Computed values

CsRbSeO₄ [C2/m, monoclinic]
functional: r2SCAN
total magnetic moment per atom: 0.00 Bohr magnetons per atom

Ti₂Nb₄HgIn [P4/mmm, tetragonal]
functional: r2SCAN
total magnetic moment per atom: 0.00 Bohr magnetons per atom

LaRuSn [P4/nmm, tetragonal]
functional: PBEsol
total magnetic moment per atom: 0.00 Bohr magnetons per atom

RaZrS₃ [I4/mcm, tetragonal]
functional: r²SCAN+rVV10
total magnetic moment per atom: 0.00 Bohr magnetons per atom